Computed values

| formula | symmetry | system | functional | result |
|---|---|---|---|---|
| CaSn3O4 | - | sheet, +3% biaxial strain in its plane | DFT-PBE | mean in-plane stress, positive in tension 1.393 N/m |
| Nb4AsP3 | Cm | - | DFT (LDA) | computed band gap 0.00 eV |
| HfZrSiGe | Pm | - | DFT-PBEsol | mean distance from the Zr site to its 12 nearest neighbours 3.039 Å |
| La$_2$YLuO$_6$ | Pm | uniaxially strained by +3% along [100], zero transverse strain | DFT-PBE | mean electron effective mass 1.48 m_e |